Computed values

amorphous In-Ga oxide (In:Ga = 1:5), Ga atom (bonded to 4 O and 1 H; to 4 O without the defect; 1.76 Å from the defect) at an O vacancy holding one H (charge +1; as H on metal; the missing O was bonded to 3 Ga; nearest metals Ga at 1.8 Å, Ga at 1.9 Å, Ga at 2.2 Å, Ga at 3.6 Å and Ga at 3.8 Å) by HSE06 on r2SCAN geometries (remark: such values missed their lab check; a learned potential made the glass) -> ⁷¹Ga quadrupole coupling C_Q (eQV_zz/h) -20.4 MHz
Ga-Zn-O in the amorphous phase (Ga:Zn at. ratio 5:1), Ga atom (bonded to 4 O; 2.98 Å from the defect) at interstitial H (charge -1; as H on metal; nearest metals Ga at 1.5 Å, Zn at 2.2 Å, Ga at 2.7 Å, Ga at 3.0 Å and Ga at 3.3 Å) by r2SCAN (remark: such values missed their lab check; a learned potential made the glass; usually not the lowest form at this charge; includes a lasting rearrangement of the glass) -> ⁷¹Ga quadrupole coupling C_Q (eQV_zz/h) -17.4 MHz, EFG tensor asymmetry 0.89
Ga-Zn-O in the amorphous phase (Ga:Zn at. ratio 2:1), Ga atom (bonded to 4 O; 3.87 Å from the defect) at an O vacancy (charge 0; the missing O was bonded to 3 Ga; nearest metals Ga at 1.4 Å, Ga at 1.5 Å, Ga at 2.8 Å, Ga at 3.4 Å and Ga at 3.6 Å) by HSE06 on r2SCAN geometries (remark: such values missed their lab check; a learned potential made the glass; includes a lasting rearrangement of the glass) -> ⁷¹Ga quadrupole coupling C_Q (eQV_zz/h) 16.1 MHz
Ga2O3 in the amorphous phase, Ga atom (bonded to 4 O; 2.48 Å from the defect) at interstitial H (charge -1; as a hydroxyl; nearest metals Ga at 2.4 Å, Ga at 2.5 Å, Ga at 2.6 Å, Ga at 2.6 Å and Ga at 2.9 Å) by LAK on r2SCAN geometries (remark: such values missed their lab check; a learned potential made the glass; metals trap two of the electrons; includes a lasting rearrangement of the glass) -> ⁷¹Ga quadrupole coupling C_Q (eQV_zz/h) 12.1 MHz